Simulation summary

crystal, system, theory, remark, Pd 3d5/2 core-level binding energy relative to E_F (calibrated against one experimental peak) [eV], XPS chemical shift of Pd 3d5/2 from the substrate component [eV]
clean (111) surface of palladium, "surface Pd atom (bonded to H and 9 Pd; level with the adsorbate-free surface's top heavy atom; one of 6 alike) beside reacted GeH4 (split into GeH (on Pd) and 3 × H (on Pd)), adsorbate coverage of 0.95 per nm²", RPBE ΔSCF on r2SCAN+rVV10 geometries, "its lab check passed, but had no case like this; other products may be lower", 335.08, -0.01